thermal ALD growth of ruthenium on the Ru(0001) surface by sequential exposure to Ru(C$_6$H$_6$)(1,3-cyclohexadiene) and H$_2$O (doses: 10 Pa for 2 s then 100 Pa for 10 s, with 5 s purges, chd: 1,3-cyclohexadiene) was studied in a mean-field microkinetic model on r²SCAN+rVV10//rev-vdW-DF2 (worse than guessing on published processes) (remark: this model missed its lab check; the model has no sink for the precursor's carbon, so any that stays limits growth; self-limited growth, with solid C favoured; growth that counts as self-limited may still rise with the dose), where its net Ru loading per cycle at T = 300 °C equals 0.65 atoms/nm².